First-principles data

Crystal	System	Method	Result
aqueous [Pt(C5H7O2)(OH)3(H2O)2] complex	octahedral, singlet, ligand bound by 1 C; ligand, in any protonation state: acetylacetonate	ωB97M-V/SMD//B3LYP-D4 with no outer waters	Pt IAO atomic charge 1.56 e; intrinsic atomic orbital charge on the acetylacetonate ligand -0.24 e; average intrinsic atomic orbital (IAO) charge per OH ligand -0.56 e; average H2O ligand charge (IAO) 0.18 e; intrinsic atomic orbital (IAO) charge of the most positive hydrogen 0.449 e
aqueous species Pt(C3H3O4)(H2O)3⁺	square planar, singlet, ligand bound by 1 carboxyl O, protonated at carboxyl O; ligand, in any protonation state: malonate	ωB97M-V/SMD//B3LYP-D4 with no outer waters	Pt IAO atomic charge 0.94 e; q_IAO(mal) -0.54 e; average H2O ligand charge (IAO) 0.20 e; intrinsic atomic orbital (IAO) charge of the most positive hydrogen 0.456 e